Task: estimate the HSE06 hybrid DFT result for the (010) surface of Ta5Pt (Cmmm) (6.7 Å film).
Answer: computed band gap 0.00 eV

Task: estimate the HSE12 result for the (010) surface of NaC (Immm, orthorhombic) (d_slab = 13.5 Å).
Answer: computed smallest direct gap 4.800 eV

Q: What does r2SCAN meta-GGA give for the (100) surface of AlGa₂P₃ (C2, monoclinic) (d_slab = 5.8 Å)?
A: The mean distance to the nearest neighbour is 2.333 Å, the distance between the film's outermost nuclei is 4.245 Å and the shortest distance between two atoms is 2.314 Å.

Task: estimate the GGA-PBEsol result for PdYBa₂O₆ (Fm3̄m, cubic) (remark: doubtful: the average over energy may be far from the value at the Fermi level itself, and can even change the other way).
Answer: density of states within about 0.4 eV of the Fermi level 0.711 states/eV per atom

Q: What does DFT-LDA give for Te substituting for Br (site 1 of 2) in Na2AgSbBr6 (R3) (1 in 24) (remark: doubtful: it includes the strain energy of another functional's geometry)?
A: The substitution energy is 2.45 eV.

Task: estimate the DFT-LDA result for a neutral O interstitial in In6NP5 (P3m1) (36-atom cell, from the pure elements).
Answer: formation energy -1.39 eV

Q: What does GGA-PBEsol give for ordered Mg₀.₄Zn₀.₆S₀.₈Te₀.₂ (R3m, rhombohedral)?
A: The volume is 22.2 Å³/atom.

Task: estimate the GGA-PBEsol result for the H_O defect in NbO (Pm3̄m, cubic) (sublattice concentration 1/12).
Answer: substitution energy 4.91 eV

Task: estimate the HISS result for the (001) surface of NiSe₂ (I4₁/amd, tetragonal) (d_slab = 9.7 Å).
Answer: density of states within about 0.2 eV of the Fermi level 0.418 states/eV per atom

Q: What does GGA-PBEsol give for the (100) surface of Sn₇Au₂Ni₄ (C2/m, monoclinic) (d_slab = 6.6 Å)?
A: The density of states within about 0.2 eV of the Fermi level is 0.636 states/eV per atom.

Q: What does r2SCAN meta-GGA give for MgCaS₂ (Cmcm, orthorhombic) (remark: doubtful)?
A: The hole mass (harmonic mean over directions) is 0.559 m_e.

Q: What does r2SCAN+rVV10 give for a sheet of ordered ZrSe₁.₅Te₀.₅?
A: The electron affinity is 5.03 eV.

Q: What does PBEsol+DMFT give for Sn₅AlMn₆Zr (P6̄m2, hexagonal)?
A: The largest lasting moment of a d shell in the paramagnet is 2.951 μB and the largest instantaneous moment of a d shell is 3.267 μB.

Q: What does SevenNet-0 (machine-learned potential) give for Ga₂Fe₃Si₄ (Cmcm, orthorhombic)?
A: The formation energy is -0.37 eV/atom.

Task: estimate the r2SCAN+rVV10 result for the Moᵢ⁰ defect in MoReV₂S₈ (Pmm2, orthorhombic) (24-atom supercell, elemental reference states).
Answer: formation energy 1.72 eV

Q: What does HSE06 hybrid DFT give for the v_C⁰ defect (site 3 of 3) in Ge₇Si₂C₃ (Cm, monoclinic) (36-atom simulation cell)?
A: The density of states within about 0.4 eV of the Fermi level is 0.086 states/eV per atom.

Q: What does rVV10 give for SnNbHf₂S₈ (P2/m, monoclinic)?
A: The bulk modulus is 39 GPa.

Task: estimate the r2SCAN meta-GGA result for the (100) surface of Pt₈Ti (I4/mmm, tetragonal) (d_slab = 12.4 Å) (remark: doubtful).
Answer: density of states within about 0.2 eV of the Fermi level 1.046 states/eV per atom

Q: What does PET-OMat-S (machine-learned potential) give for Ni₂CoIr₁₂ (I4/m, tetragonal)?
A: The volume is 13.8 Å³/atom.

Task: estimate the rev-vdW-DF2 result for Mo3Te2Se4 (Cm).
Answer: formation energy -0.52 eV/atom

Task: estimate the OFR2 result for Sc6Si2C (Fm-3m).
Answer: density of states within about 0.2 eV of the Fermi level 0.995 states/eV per atom

Q: What does PET-OMat-S (machine-learned potential) give for Ga₄AlInPAs₅ (Cm, monoclinic)?
A: The shear modulus (Hill average) is 36.51 GPa, the Young's modulus (Hill average) is 91.05 GPa, the highest zone-centre vibration of the computed cell is 394.7 cm⁻¹, the energy of mixing from InAl5PAs5 and InGa5PAs5 in the Cm structure is -1.405 meV/atom, the Poisson's ratio (Hill average) is 0.247 and the Vickers hardness (empirical estimate) is 5.513 GPa.

Task: estimate the r2SCAN+rVV10 result for Al₂PtRu (P4/mmm, tetragonal).
Answer: density of states within about 0.4 eV of the Fermi level 0.164 states/eV per atom

Task: estimate the GGA-PBEsol result for the In_Sn defect in SnFe₂U₂ (P4/mbm, tetragonal) (x_In = 16.7%) (remark: doubtful: the average over energy may be far from the value at the Fermi level itself, and can even change the other way).
Answer: density of states within about 0.4 eV of the Fermi level 1.358 states/eV per atom

Task: estimate the r2SCAN+rVV10 result for the v_O⁰ defect in Ni₃CaO₄ (Pm3̄n, cubic) (32-atom simulation cell).
Answer: density of states within about 0.4 eV of the Fermi level 0.372 states/eV per atom

Q: What does r2SCAN meta-GGA give for the Sr_Ag⁰ defect in Ag₂SrBa₂ (P4/mbm, tetragonal) (30-atom simulation cell)?
A: The density of states within about 0.4 eV of the Fermi level is 0.870 states/eV per atom.

Task: estimate the HSE06 hybrid DFT result for a sheet of PtSe₂ (R3̄m, rhombohedral) (5-layer stack).
Answer: computed smallest direct gap 1.288 eV

Q: What does LAK give for a neutral In-on-Au antisite in Sr2IrAuIn4 (Amm2) (32-atom cell, from the pure elements) (remark: doubtful: it includes the strain energy of another functional's geometry)?
A: The formation energy is 1.01 eV.

Task: estimate the AM05 result for the Nb_Mg defect (3-fold site) in low-pressure Mg₃BN₃ (sublattice concentration 1/24) (remark: doubtful: the moment doesn't fit the electron count, so bands are partly filled on this k-mesh).
Answer: net spin moment of the cell 2.002 μB and largest spin moment on one atom 1.194 μB

Task: estimate the SCAN+rVV10 result for a sheet of Ca2HgI4 (R-3m) (2 layers).
Answer: cleavage energy 0.14 J/m2

Task: estimate the GGA-PBEsol result for the (112̄0) surface of Cr₂SbTe₆ (P3̄1m, trigonal) (d_slab = 3.5 Å) (remark: not the ground state).
Answer: surface energy 0.50 J/m2

Task: estimate the r2SCAN meta-GGA result for a (110) film of Mn2As (about 8 Å thick, with Cu for the outermost Mn).
Answer: net magnetic moment 1.01 μB/atom